Calculated properties

| compound | symmetry | system | method | remark | result |
|---|---|---|---|---|---|
| ZnO | P63mc | wurtzite structure, in compression along [2-1-10], other stresses relaxed | RPBE | past the first instability in r2SCAN | true compressive stress at 14% compression 20.1 GPa; true compressive stress at 16% compression 24.3 GPa; true compressive stress at 18% compression 29.2 GPa; true compressive stress at 20% compression 35.1 GPa; true compressive stress at 22% compression 42.3 GPa; true compressive stress at 24% compression 50.7 GPa |
| cubic Al2 Pt1 | Fm-3m | cubic fluorite, compressed along [100] with the remaining strain components free to relax | RPBE | past the first instability in r2SCAN | true compressive stress at 12% compression 16.7 GPa; true compressive stress at 14% compression 21.3 GPa; true compressive stress at 16% compression 26.5 GPa; true compressive stress at 18% compression 31.9 GPa; true compressive stress at 20% compression 38.6 GPa; true compressive stress at 22% compression 46.7 GPa |
| tetragonal Al1 Ti1 | P4/mmm | L1_0 structure, uniaxial compression along [110], other stresses relaxed | RPBE | - | true compressive stress at 12% compression 26.8 GPa |
| cubic Cd1 Te1 | F-43m | compressed along the [100] axis, cell otherwise free to relax | RPBE | - | true compressive stress at 12% compression 1.97 GPa; true compressive stress at 14% compression 2.17 GPa; true compressive stress at 16% compression 2.34 GPa; true compressive stress at 18% compression 2.48 GPa; true compressive stress at 20% compression 2.62 GPa; true compressive stress at 22% compression 2.75 GPa |
| tetragonal Al3 Nb1 | I4/mmm | D0₂₂ structure, compressive loading in the [100] direction, remaining stresses relaxed | r²SCAN | past the first instability in r2SCAN | true compressive stress at 12% compression 24.0 GPa; true compressive stress at 13% compression 23.9 GPa; true compressive stress at 14% compression 21.5 GPa |
| cubic N1 Nb1 | Fm-3m | compressed along the [100] axis, cell otherwise free to relax | r²SCAN | in r2SCAN the structure is unstable, or nearly so, even before it's strained | true compressive stress at 12% compression 145.6 GPa; true compressive stress at 14% compression 188.1 GPa; true compressive stress at 16% compression 238.1 GPa; true compressive stress at 18% compression 289.7 GPa; true compressive stress at 20% compression 347.0 GPa; true compressive stress at 22% compression 406.3 GPa |